Calculated properties

formula & space group & functional & result \\
\hline
Cs2LiBiO4 & Cmc21 & r2SCAN & density 5.31 g/cm³; energy above competing phases 28 meV/atom; cohesive energy 3.53 eV/atom \\
KAgBi3 & I4mm & r2SCAN & density 7.65 g/cm³; energy above competing phases 79 meV/atom; cohesive energy 2.25 eV/atom; states at Fermi level 0.31 per eV per atom \\